Calculated properties

According to DFT-PBEsol, Cu2InBSe4 (I-4) has a magnetic moment of 0.00 μB/atom.

At the r2SCAN+rVV10 level, the (010) surface of AgAlSeS (Cc) shows a surface energy of 0.60 J/m2.

According to r2SCAN, from the elastic constants, ScO (scandium(II) oxide) (Pmmn, #59) has a longitudinal sound speed of a polycrystal of 7.80 km/s, a shear sound speed of a polycrystal of 4.10 km/s and a Debye temperature from the elastic constants of 558 K.

At the DFT (r2SCAN) level, Zn16Se15S(010) (Cm, #8) shows a surface energy of 0.38 J/m2.

According to hybrid DFT (HSE06), BiP5 (P-1) has a calculated least direct gap of 0.22 eV and a calculated band gap with spin-orbit coupling of 0.10 eV.

At the DFT (r2SCAN) level, K2Cu2Te5(110) (Cmcm, #63) shows a surface energy of 0.26 J/m2.

At the DFT (r2SCAN) level, CeCoGe3 (I4mm, #107) shows a calculated band gap of 0.00 eV. As measured, CeCoGe3 (I4mm) has a band gap of 0 eV (BaNiSn3 type, a metal, no gap).

At the DFT (r2SCAN) level, LaLuO2(10-17) (R-3m, #166) shows a work function of 2.57 eV.